Formula; System; Theory; Remark; IR intensity increase ΔI per cell, as one line of the same peak height [km/mol]
(101) surface of α-cristobalite SiO2 with 4.9 Q³ silanols/nm²; gain peak (mostly the Hf-H stretch of HfH bonded to five C, N and O) in the infrared difference spectrum (after less before, reacting groups only, field normal to the surface, 20 cm-1 line width) of the step O-Hf(C5H5)(NMe2)2* → O-HfH(C5H5)(NMe2)* + MeN=CH2 (earlier: HfCp(NMe2)3 binds at O-H and loses NMe2 as HNMe2), cell area 1.6 nm²; r2SCAN+rVV10; "not checked against measurements; the product may have lower forms"; 110
pristine Si(100) in the p(2×2) asymmetric-dimer structure; "gain peak (mostly the antisymmetric C-H stretch of CH3 bonded to C; the lower in wavenumber of 2 such) in the infrared difference spectrum (after less before, reacting groups only, field normal to the surface, 20 cm-1 line width) of the step Hf(NEtMe)4 → Hf(NEtMe)3* + NEtMe*, cell area 1.2 nm²"; r2SCAN+rVV10; "not checked against measurements; this method's intensities are noisy on Si and Ge, and weak ones by twofold or more; the product may have lower forms"; 12
β-Si3N4(0001) with 6.0 NH2/nm² and 6.0 NH/nm²; gain peak (mostly the Mo-N stretch of N bonded to Mo and Si) in the infrared difference spectrum (after less before, reacting groups only, field normal to the surface, 20 cm-1 line width) of the step N-H* + MoCl5 → N-MoCl4* + HCl, cell area 1.5 nm²; r2SCAN+rVV10; "not checked against measurements; the product may have lower forms"; 140